First-principles data

- B1 Si3 Ti5 (space group #193): r2SCAN volume 13.9 Å³/atom